DFT results

CrCl3, sheet by DFT (PBE) → ionization potential 6.88 eV
indium monosulfide, free-standing 2D crystal, +1.5% uniaxial strain in its plane, at right angles to a shortest lattice vector by DFT (PBE) → ionization potential 6.30 eV
WMoTe4, sheet by optB88-vdW → ionization potential 4.94 eV
ordered Sn0.5Si0.5S0.5Se1.5, free-standing 2D crystal, +2.4% biaxial strain in its plane by r²SCAN+D3(BJ) (remark: doubtful) → ionization potential 6.07 eV
SnPtSe2S2, free-standing 2D crystal, +3% biaxial strain in its plane by DFT (PBE) → ionization potential 5.66 eV
molybdenum disulfide, free-standing 2D crystal by DFT (PBE) → ionization potential 5.85 eV
Sb2AsPSe8, free-standing 2D crystal by DFT-LDA → ionization potential 5.52 eV
WSSe, free-standing 2D crystal by DFT (PBEsol) → ionization potential 5.39 eV
antimony triiodide, free-standing 2D crystal by r2SCAN meta-GGA → ionization potential 6.38 eV
ZrSSe, free-standing 2D crystal by HSE06@PBE → ionization potential 6.28 eV
aluminum thiophosphate, free-standing 2D crystal, on the lattice of CrPS4 by DFT (PBE) → ionization potential 6.16 eV
BiVBr6, free-standing 2D crystal, +3% uniaxial strain along a shortest lattice vector by WC → ionization potential 5.82 eV
lead(II) oxide, free-standing 2D crystal by HSE06 hybrid DFT → ionization potential 5.17 eV
YInTe2Cl2, free-standing 2D crystal by revPBE (remark: doubtful) → ionization potential 5.74 eV
AgBiCl4, sheet by RPBE+D3 → ionization potential 6.10 eV
CrMoO6, sheet by HSEsol (remark: doubtful) → ionization potential 9.88 eV
tin disulfide, free-standing 2D crystal by DFT (PBE) → ionization potential 6.86 eV
ordered InSe0.5S0.5, free-standing 2D crystal by DFT (PBEsol) → ionization potential 6.18 eV
BiSbSeTe2, free-standing 2D crystal, -1% biaxial strain in its plane by WC → ionization potential 4.39 eV
GeSb2Se2Te2, sheet, +0.75% uniaxial strain along a shortest lattice vector by rVV10 (remark: doubtful) → ionization potential 5.97 eV
SnPt3Se8, sheet by HSE06 hybrid DFT → ionization potential 6.20 eV
PbTiCl3I3, free-standing 2D crystal, -0.8% biaxial strain in its plane by DFT (PBEsol) → ionization potential 6.34 eV
HfZrP2I2, sheet by DFT (PBE) (remark: doubtful) → ionization potential 6.40 eV
SnSeTe, free-standing 2D crystal by HSE06 hybrid DFT (remark: doubtful: this k-mesh is coarse for a metal) → ionization potential 5.87 eV
InSb3Se6, free-standing 2D crystal by PBEsol+D3 (remark: doubtful) → ionization potential 5.34 eV
LiBiBr4, free-standing 2D crystal, +1% biaxial strain in its plane by HSE06 hybrid DFT → ionization potential 7.61 eV
boron antimonide, free-standing 2D crystal, +2.4% biaxial strain in its plane by HSE06 hybrid DFT → ionization potential 4.85 eV
ordered In0.5Ga0.5Se, free-standing 2D crystal, +4% biaxial strain in its plane by DFT-LDA (remark: doubtful) → ionization potential 5.90 eV
cadmium bromide, free-standing 2D crystal, +0.75% biaxial strain in its plane by DFT (PBEsol) → ionization potential 7.22 eV
ordered In0.5Ga0.5Te, free-standing 2D crystal by MS2 (remark: doubtful) → ionization potential 5.53 eV
Sn2SiGeSe8, sheet, +4.8% biaxial strain in its plane by DFT-LDA → ionization potential 6.25 eV
Bi3SbSeSTe4, free-standing 2D crystal by DFT-LDA (remark: doubtful) → ionization potential 5.46 eV